Simulation summary

Task: estimate the r²SCAN result for Mo substituting for Ru at the (111) coherent twin boundary in Ru (Fm-3m) (remark: not checked against measurements; the reference site may not be converged).
Answer: E_seg at the site nearest the fault plane, negative for binding -0.067 eV

Q: What does r²SCAN give for Pb substituting for Si at the (111) coherent twin boundary in CSi (F-43m) (rotational twin, charge state 0) (remark: not checked against measurements)?
A: The E_seg at the site nearest the fault plane, negative for binding is -0.052 eV and the change in fault energy per 1% of sites, estimated for a dilute random solid solution is 1.1 mJ/m².

Q: What does HSE06 on r2SCAN geometries (VASP) give for Si-site As at the (111) ESF in Si (Fd-3m) (net charge 0, dopant plus its carrier, as at high doping levels) (remark: not checked against measurements; the cell has little or no gap)?
A: The E_seg at the site nearest the fault plane, negative for binding is 0.004 eV and the minimum segregation energy among sites near the fault, negative if attractive is -0.013 eV.

Task: estimate the RPBE on r2SCAN geometries result for molybdenum on the copper sublattice at the γus configuration for (110) slip by 1/2[1-10] in Cu (Fm-3m) (remark: not checked against measurements).
Answer: E_seg at the site nearest the fault plane, negative for binding 0.141 eV and minimum segregation energy among sites near the fault, negative if attractive -0.043 eV

Q: What does BEEF-vdW on rescaled rev-vdW-DF2 geometries give for the Al_Co defect 0.9 Å beneath the Co/Si-terminated (100) surface of CoSi (off-site relaxation of Al) (remark: the same calculation in rev-vdW-DF2 missed its lab check on pure metals)?
A: The E_segr from a like site at 4.3 Å depth to this site (negative if exothermic) is -0.76 eV.

Task: estimate the PBEsol on r2SCAN geometries result for the Na interstitial at the (11-20) prismatic stacking fault in AlN (P6_3mc) (displacement vector 1/2[1-101], charge state +1) (remark: not checked against measurements).
Answer: segregation energy at the lowest-energy site in the fault (negative = bound) -3.102 eV

Q: What does PBEsol on r2SCAN geometries give for substitutional Ca on the In sublattice at an anti-phase boundary on (110) in InP (F-43m) (after shear displacement parallel to the boundary plane, starting from the ideal structure, defect charge q = -1) (remark: not checked against measurements; the reference site may not be converged)?
A: The E_seg at the site nearest the fault plane, negative for binding is 0.660 eV and the minimum segregation energy among sites near the fault, negative if attractive is -0.176 eV.

Task: estimate the HSE06 on r2SCAN geometries result for P_N at the PSF on the (11-20) plane in GaN (P6_3mc) (displacement vector 1/2[1-101], charge state 0) (remark: not checked against measurements).
Answer: E_seg at the site nearest the fault plane, negative for binding -0.214 eV